{"formula": "rhombohedral AlLaO₃", "sg": "R3̄c, No. 167", "observed": "a = 3.792 Å (pseudocubic, 298 K, pseudocubic cell), density = 6.51 g/cm³ (pseudocubic perovskite, single crystal, 298 K)", "xc": "r2SCAN", "length of lattice vector a [Å]": 5.364, "unit-cell parameter c [Å]": 13.10, "calculated density [g/cm3]": 6.530, "mean distance to the closest neighbouring atom [Å]": 2.025, "minimum first-shell distance around La [Å]": 2.521, "longest La bond length in the first coordination shell [Å]": 2.843}
{"formula": "Fe₃CoN₄", "sg": "Pc, No. 7", "xc": "HSE06", "theoretical E_gap [eV]": 0.00}
{"formula": "SnNiCa", "sg": "P4/nmm, No. 129", "case": "uniaxial [001] strain of -1%", "xc": "PBEsol", "density of states within about 0.2 eV of the Fermi energy [states/eV per atom]": 0.720, "energy difference ΔE with respect to the unstrained lattice [meV per atom]": 0.624, "tension-positive uniaxial stress [GPa]": -0.824}
{"formula": "Ga4BP5", "sg": "R3m", "xc": "PBEsol", "average volume per atom [A^3/atom]": 18.4}
{"formula": "Co₃V", "sg": "P6₃/mmc, No. 194", "case": "(0001) biaxial strain, ε∥ = +3%, ε⊥ = 0", "xc": "PET-OMat-S (machine-learned potential)", "energy difference ΔE with respect to the unstrained lattice [meV per atom]": 28.35, "direction-averaged in-plane stress σip (positive for tension) [GPa]": 12.90}
{"formula": "Ag₅Mn₃", "sg": "P2/m, No. 10", "xc": "MACE-MPA-0 (machine-learned potential)", "average volume per atom [A^3/atom]": 17.0}
{"formula": "Ru₄OsCrHf₆", "sg": "Immm, No. 71", "xc": "PBEsol", "net magnetization [Bohr magnetons per atom]": 0.08}
{"formula": "Ni₃Pd", "sg": "C2/m, No. 12", "case": "FM spin arrangement", "xc": "HSE06", "density of states within about 0.2 eV of the Fermi energy [states/eV per atom]": 0.263, "DOS spin polarization near EF [%]": -11.67, "largest atomic spin magnetic moment [μ_B]": 1.099}